At the PBE level, tetragonal Pd8Al (I4/mmm) shows a volume of 15.1 Å³/atom.

At the PBE level, Cs2KCl (I-42d) shows a formation energy of -0.90 eV/atom.

At the r2SCAN level, Ag5Cd2O6 (P-31m) shows a formation energy of -0.38 eV/atom.

According to PBE, rhombohedral Li3AlF6 (lithium hexafluoroaluminate) (R3) has a magnetic moment of 0.00 μB/atom.